formula	symmetry	case	theory	electron conductivity effective mass at 600 K and a carrier concentration of 10¹⁹ cm⁻³ [m₀]	N$_v$*K* (n-type, 10¹⁹ cm⁻³, 600 K)	(S²σ)_max for electron doping along the highest-PF axis (CRTA, τ = 10 fs, T = 600 K) [μW/(cm K²)]	conductivity effective mass m*$_c$ for 10¹⁹ cm⁻³ p-type doping at 600 K [m₀]	Fermi surface complexity factor at a hole concentration of 10¹⁹ cm⁻³ and 600 K	p-type PF_max (best axis, 600 K, τ = 10 fs) [μW/(cm K²)]
thallium indium selenide TlInSe$_2$	R3m, rhombohedral	temperature: 600, doping: 19	r2SCAN	0.29	5.3	45.0	0.40	3.0	37.7